DFT results

amorphous 2:3:1 indium-gallium-zinc oxide, O atom (bonded to 2 In and 2 Ga; to 3 Ga without the defect; 2.54 Å from the defect) at interstitial H (charge -1; as a hydroxyl; nearest metals Ga at 2.3 Å, Zn at 2.5 Å, In at 2.6 Å, Ga at 3.1 Å and In at 3.1 Å) | r²SCAN (remark: not checked against measurements; a learned potential made the glass; metals trap two of the electrons, and in HSE06 such forms are almost never as stable as charge +1; includes a lasting rearrangement of the glass; without the cell's charged background, about 0.2 eV higher per unit of positive charge; with the core hole its sign may differ) | initial-state O 1s core-level shift (CLS) from the mean O binding energy in the defect-free film: -0.13 eV | O 1s binding energy shift without final-state effects, relative to the same atom in the absence of the defect: -0.88 eV
V_Ga close to the coherent Al$_{0.25}$Ga$_{0.75}$N/GaN(0001) heterointerface, Al$_{0.25}$Ga$_{0.75}$N strained to GaN, interface 1: Ga-polar GaN(0001) against Al$_{0.25}$Ga$_{0.75}$N, site 1.0 Å into GaN with 4 N neighbours | r²SCAN (remark: one site in one model; the defect moves or rebonds away from this site; the same calculation in HSE06 missed its lab check) | ε(+3/0) − E$_{VBM}$, GaN: 0.08 eV
amorphous InGaZnO$_{4}$ surface model (OH coverage = 6.9 nm⁻²), band of the O-H stretch of OH bonded to Ga (one mode per cell) at the reacting site before the step O-H* + Si(OEt)4 → O-Si(OEt)3* + EtOH, in-plane cell area of 1.2 nm² | rev-vdW-DF2 (remark: one small patch, and a learned potential made the glass) | average length of the stretching bonds: 0.973 Å
Mo [Im-3m], adsorbed atomic Si on the (110) surface, unreconstructed, with the step along [1-11], on the vicinal (5 4 -1) surface with terraces 11.5 Å wide, one Si per 8.1 Å of step, with Si in the terrace's middle, bonded to 2 Mo of the terrace | PBEsol (remark: not checked against measurements; on a coarse k-mesh; may be a saddle) | energy above the most favorable binding site at the terrace center: 0.63 eV
α-cristobalite SiO$_{2}$(101) surface with 4.9 single silanol groups per nm², Sb atom (in C2H6OSSb; bonded to O and S, and to O of the surface) of the adsorbed product of the step O-Sb(OEt)2* + H2S → O-Sb(OEt)(SH)* + EtOH (earlier: Sb(OEt)3 binds at O-H and loses OEt as EtOH), areal coverage of 0.61 per square nanometer | r²SCAN+rVV10 (remark: the product may have lower forms) | internuclear distance of the antimony-oxygen bond: 1.98 Å | internuclear distance of the antimony-sulfur bond: 2.43 Å | d(Sb–O_surf): 1.95 Å | Δz above the uppermost heavy atom of the adsorbate-free surface: 1.4 Å
Br-terminated Ge(100)-(2×1) (one Br per dimer atom), etch step (*Ge)2(*GeBr)GeBr + HF(g) → (*Ge)2GeBrF + *GeHBr (HF breaking the Ge-Ge dimer bond), simulation cell of 1.28 nm² | transition-state theory on HSE06-D3(BJ)//r²SCAN+rVV10 with a ωB97M-V cluster correction (remark: r2SCAN+rVV10 missed its lab check on barriers) | log10 of the reaction rate per free site in s⁻¹ from the gas phase at 1 Torr and 25 °C: -24.7 | log10 of the reaction rate per free site in s⁻¹ from the gas phase at 1 Torr and 250 °C: -12.8 | log10 of the reaction rate per free site in s⁻¹ from the gas phase at 1 Torr and 600 °C: -6.4 | decadic logarithm of the barrier-crossing rate constant in s⁻¹ from the adsorbed state at 25 °C: -17.9 | decadic logarithm of the barrier-crossing rate constant in s⁻¹ from the adsorbed state at 250 °C: -4.8
WSi2 [I4/mmm], Pd migration by the vacancy mechanism, on Si's site, paired with a vacancy of Si | r²SCAN | Bader charge on Pd at the saddle point: -0.87 e | magnetic moment of Pd at the transition state: 0 μ_B | V$_{rel}$ (saddle point): 5.6 Å³ | shortest Pd-Si interatomic distance at the saddle point: 2.36 Å | shortest Pd-W interatomic distance at the saddle point: 2.69 Å
reaction Co(acac)3* → Co(acac)2* + acac* on Co/Si-terminated CoSi(100) precovered with 2.6 CH3 per nm², 1.56 nm² cell, acac: acetylacetonate | r²SCAN+rVV10//rev-vdW-DF2 (remark: the same calculation in rev-vdW-DF2 missed its lab check on clean surfaces' barriers; the surface itself rearranges; any barrier to entering the layer is left out; DFT didn't follow the whole path; an earlier saddle may be higher; the slab's lower magnetic state isn't used) | transition-state level on the energy profile, with the gas-phase reactant as zero: -0.64 eV
reaction Ni(CH3CH(CH3)NCHCHNC(CH3)CH3)(iPr-dad)* → Ni(iPr-dad)* + CH3CH(CH3)NCHCHNC(CH3)CH3* on Ni/Si-terminated NiSi(010) (axes b < a < c), iPr-dad: 1,4-diisopropyl-1,4-diazabutadiene | rev-vdW-DF2 (remark: this method missed its lab check) | activation energy from the adsorbed reactant: 0.24 eV
bare Ta(110), band of the bend of CH bonded to two C and Ru (the 6th highest in wavenumber of 6 such; 3 modes per cell) at the reacting site after the step RuCp2 → Ru(C5H5)* + C5H5*, 1.2 nm² cell | r²SCAN+rVV10 (remark: such values missed their lab check in r2SCAN+rVV10; the product may have lower forms) | minimum harmonic wavenumber among the band's modes: 780 cm^-1 | harmonic wave number of the uppermost mode in the band: 794 cm^-1
hydroxylated hexagonal La2O3(0001), with 10.0 OH per nm², reaction O-TaCl4* + H2O → O-TaCl3(OH)* + HCl (co-reactant's ligand exchange; following O-H* + TaCl5 → O-TaCl4* + HCl; the grafted Ta is bonded to two O of the surface; one surface proton has also moved), 1.20 nm² cell | HSE06-D3(BJ)//r²SCAN+rVV10 (remark: r2SCAN+rVV10 missed its lab check on barriers; a lower path may exist; the saddle may be that of another motion) | activation energy from the adsorbed state: 0.78 eV | saddle-point energy relative to the separated reactants: 0.03 eV | reverse barrier (from the adsorbed state): 0.84 eV | ΔE‡_overall, largest rise from any state to a subsequent one, desorption step included: 1.19 eV
N-incorporated SiO$_{2}$ on Si(001), Si atom (bonded to 1 N at 1.85 Å and 3 Si at 2.33 to 2.45 Å; bonded to the added N; 2.4 Å into the Si from the interface) at a Si dangling bond (backed by three Si) with N in place of the Si (charge 0; 1.8 Å into the Si from the interface) in a stack | r²SCAN ΔSCF on HSE06 geometries (remark: atoms' shifts narrowly missed their lab check; one small model of the interface; the frozen core made Si's shifts 12% too large in test molecules) | Si 2p core-level shift relative to the mean binding energy inside defect-free Si: 0.85 eV
NbAl$_{3}$ [I4/mmm], vacancy-mediated migration of Sb, substitutional on the Al site, paired with V_Al | r²SCAN (remark: not checked against measurements; activation energies built on it missed their lab check) | migration barrier within the (001) plane: 1.24 eV | upper-bound activation energy for migration in three dimensions: 2.13 eV | highest saddle-point energy for solute jumps, relative to the most stable solute–vacancy pair: 1.22 eV
amorphous 3:1:1 indium-gallium-zinc oxide, Ga atom (bonded to 5 O; 3.75 Å from the defect) at interstitial H (charge -1; as H on metal; nearest metals Zn at 1.6 Å, Ga at 1.8 Å, In at 3.1 Å, In at 3.3 Å and In at 3.3 Å) | HSE06 on r²SCAN geometries (remark: such values missed their lab check; a learned potential made the glass; usually not the lowest form at this charge) | ⁷¹Ga C_Q: -20.8 MHz
hydroxylated alpha-Al$_{2}$O$_{3}$ (0001) carrying 15.3 × 10¹⁴ bridging OH/cm², band of the bend of OH bonded to two Al (the 2nd highest in wavenumber of 4 such; 2 modes per cell) at the reacting site after the step O-H* + MoF6 → O-MoF5* + HF, in-plane cell area of 1.4 nm² | PBEsol (remark: not checked against measurements; the product may have lower forms) | integrated IR absorption intensity per cell, polarised along the surface normal: 15 km/mol
o-HfO$_{2}$ [Pca2$_{1}$], Ti at the Hf position, charge +2, spin 1, about C1 symmetry, nucleus: Ti with 7 O at 1.91 to 2.25 Å, part of the defect, 2.25 Å from the atom with the most spin | r²SCAN on HSE06 geometries (remark: transition-metal guests' couplings missed their lab check; a lower, rearranged state exists; the electron may be partly the host's own; the orbital term is left out, and may be large; in a test radical the isotropic part was over 25% off the all-electron value) | axial component of the ⁴⁷Ti hyperfine tensor, (A∥ − a$_{iso}$)/2: 0.07 MHz
amorphous 5:1:6 indium-gallium-zinc oxide, O atom (bonded to 2 In and 2 Zn; 3.33 Å from the defect) (the higher in coupling of 2 such) at an O vacancy (charge +2; the missing O was bonded to 2 In and 2 Zn; nearest metals In at 2.2 Å, Zn at 2.5 Å, Zn at 2.5 Å, Zn at 2.9 Å and Zn at 3.2 Å) | LAK on r²SCAN geometries (remark: such values missed their lab check; a learned potential made the glass; includes a lasting rearrangement of the glass) | ¹⁷O quadrupole coupling constant (C_Q): 3.30 MHz
decomposition of adsorbed MoF$_{4}$ to adsorbed MoF$_{3}$ and adsorbed F on silicon-terminated Mo$_{3}$Si(110) with 17.7 preadsorbed silicon atoms per square nanometer, in-plane cell area 1.35 nm² | harmonic transition-state theory on r²SCAN+rVV10//rev-vdW-DF2 (remark: the same calculation in rev-vdW-DF2 missed its lab check on clean surfaces' barriers; an adsorbed state may be short-lived; the surface itself rearranges; the search may have missed a lower arrangement of the layer; no saddle, as the path falls straight to the products) | log10 of the reverse rate constant in s⁻¹ at 300 °C, per site at unit coverages: -0.2
SiICH$_{3}$ adsorbed at the Si-terminated ZrSi$_{2}$(021) surface, indexed with c < a < b | r²SCAN+rVV10//rev-vdW-DF2 (remark: the same calculation in rev-vdW-DF2 missed its lab check) | ΔE$_{f}$ [CH$_{4}$(g)/SiH$_{4}$(g)/HI(g)/H$_{2}$(g) reference]: -1.65 eV
zinc blende AlAs, vacancy–Si complex ($\mathrm{V_{Al}}$–$\mathrm{Si_{Al}}$), charge -2, atom: Si with 4 As at 2.33 to 2.42 Å, part of the defect | r²SCAN (remark: leaves out electrons in basins with no nucleus) | net Bader charge on Si in the ground state: 1.16 e
amorphous 1:4:1 indium-gallium-zinc oxide, O atom (bonded to 3 Ga and 1 Zn; 3.15 Å from the defect) at an O vacancy (charge 0; the missing O was bonded to 1 In and 3 Ga; nearest metals Ga at 1.5 Å, Ga at 2.0 Å, Ga at 2.4 Å, In at 2.5 Å and Ga at 3.2 Å) | r²SCAN (remark: such values missed their lab check; a learned potential made the glass) | ¹⁷O quadrupole coupling constant (C_Q): 2.47 MHz | quadrupolar asymmetry parameter η$_{Q}$: 0.27
anatase TiO2 with 2 Ga for Ti and 1 O vacancy in 24 formula units, lowest arrangement found, stress-free, space group P2/m | PBEsol (remark: not checked against measurements; its symmetry isn't settled) | calculated bandgap: 2.3 eV
reaction CoCp(CO)2* → Co(CO)2* + (Cp)* on Si-terminated CoSi2(111) precovered with 3.4 (Cp) per nm², in-plane cell area 1.49 nm² | harmonic transition-state theory on RPBE//rev-vdW-DF2 (remark: the barrier may be far too high, as the path may not begin at the reactant's lowest pose; the layer rearranges into a higher form than its reference, and a lower one may exist; the search may have missed a lower arrangement of the layer; DFT didn't follow the whole path; may be too fast, as any rise to the separated fragments isn't counted; the reactant is unbound in this method, so this means little) | log10 of the rate constant of the forward reaction in s⁻¹ at 200 °C: -17.5 | log10 of the rate constant of the forward reaction in s⁻¹ at 300 °C: -12.3 | log10 of the rate constant of the forward reaction in s⁻¹ at 400 °C: -8.7
reaction AlH3(N(CH3)3)* → AlH2(N(CH3)3)* + H* on Al-terminated RuAl(100) precovered with 1.9 dmbd per nm², 1.61 nm² cell, dmbd: 2,3-dimethylbutadiene | rev-vdW-DF2 | stretched Al-H bond length in the TS geometry (bond breaking): 3.72 Å | absolute value of the transition-state imaginary frequency, frozen slab: 364 cm^-1 | net charge on the adsorbate at the saddle point (Bader partitioning): -0.54 e | zero-point energy contribution to the forward activation barrier: -0.08 eV